Task: estimate the transition-state theory on HSE06-D3(BJ)//r2SCAN+rVV10 result for the reaction O-H* + HfCl4 → O-HfCl3* + HCl at a full inhibitor layer of trimethoxy(propyl)silane (bound by Si(nPr)(OMe)3 + H* → SiC5H13O2* + CH4O; 2.5 per nm²), less one molecule per cell, on a-HfO2 with a surface OH coverage of 6.7 per nm² (cell footprint 1.19 nm², gas pressure set to 10 Pa) (remark: not checked against measurements; one patch of a glass that a learned potential made; with estimated vibrations).
Answer: log10 of the net rate per site in s⁻¹, ignoring competing reactions (150 °C) 4.0, log10 of the net rate per site in s⁻¹, ignoring competing reactions (250 °C) 4.1 and log10 of the net rate per site in s⁻¹, ignoring competing reactions (350 °C) 4.1